crystal & symmetry & system & theory & bulk modulus [GPa] & experiment \\
\hline
NbHfSr$_2$O$_6$ & P4/mmm & - & DFT (PBEsol) & 182 & - \\
cubic SrTiO3 & Pm-3m & at 4.5 GPa & MACE-MPA-0 (machine-learned potential) & 191 & SrTiO3 (Pm-3m) at ambient pressure: bulk modulus 179 GPa \\
Hg6STe5 & P-4m2 & - & PET-MAD-S 1.6 (machine-learned potential) & 41 & - \\
InScN$_2$ & Pmmn & - & PET-MAD-S 1.6 (machine-learned potential) & 192 & - \\
L12 Zn$_3$Ti & - & - & WC & 117 & - \\
AuCu5Sn6 & P-3m1 & - & PET-OMat-S (machine-learned potential) & 72 & - \\
CuMnTe$_2$ & P4/mmm & - & PET-OMat-S (machine-learned potential) & 55 & - \\
SiGe & Pmm2 & - & Tersoff (force field) & 86 & - \\